{"compound": "TlCaScBr6", "space_group": "P-31c", "method": "r2SCAN+rVV10", "mean net atomic charge of Tl from Bader analysis [e]": 0.73, "mean net atomic charge of Ca from Bader analysis [e]": 1.56, "mean net atomic charge of Sc from Bader analysis [e]": 1.93, "mean net atomic charge of Br from Bader analysis [e]": -0.70}
{"compound": "triclinic C9H8N4O2S", "space_group": "P-1, No. 2", "method": "r2SCAN+rVV10", "mean net atomic charge of C from Bader analysis [e]": 0.20, "mean net atomic charge of H from Bader analysis [e]": 0.19, "mean net atomic charge of O from Bader analysis [e]": -0.49, "mean net atomic charge of N from Bader analysis [e]": -0.65, "mean net atomic charge of S from Bader analysis [e]": 0.27}